DFT results

fcc Rh(111) / Ti-terminated C49 TiSi2(010) junction, listed from the bottom up, matched at 12:6 surface cells, strained by up to 1.8%, each crystal's close-packed rows turned from the last one's by 14°
functional: r2SCAN
remark: an idealized interface
Bader charge transfer per unit area, bottom Rh (positive when this Rh donates electrons): -5.3 e/nm²
areal net Bader charge of the upper TiSi2: 5.3 e/nm²